Formula  Space group  Case  Method  Remark  Result
w-aluminum nitride  -  Os substitutional on Al, charge +2, spin 1/2, about Cs symmetry, nucleus: Al with 4 N at 1.87 to 1.95 Å, 3.25 Å from the atom with the most spin, mean of 2 alike  HSE06  -  aluminum-27 nuclear quadrupole coupling eQV_zz/h 5.53 MHz; asymmetry parameter η 0.31; N↑ − N↓ in the atom's Voronoi cell 0.006 electrons; s-projected spin magnetization within the atom's PAW sphere 0.001 electrons; PAW-sphere p spin population of the atom 0.004 electrons; integrated d spin density inside the atomic PAW sphere 0.001 electrons
alpha-alumina  R-3c  Hf–Si defect pair (Hf<sub>Al</sub>–Si<sub>Al</sub>), charge +1, spin 1/2, about C3 symmetry, nucleus: Al with 6 O at 1.80 to 2.10 Å, 2.94 Å from the atom with the most spin, mean of 3 alike  PBEsol on HSE06 geometries  this charge is never the stable one  aluminum-27 nuclear quadrupole coupling eQV_zz/h -5.02 MHz; N↑ − N↓ in the atom's Voronoi cell 0.000 electrons